Simulation summary

Crystal & Space group & Theory & Maximum on-site magnetic moment [μ_B] & Magnetization [T] & Energy of the lowest non-ferromagnetic order relative to the ferromagnetic state [meV per magnetic atom] \\
\hline
Mg3VO4 & P4/mmm & r2SCAN meta-GGA & 2.12 & 0.00 & -259 \\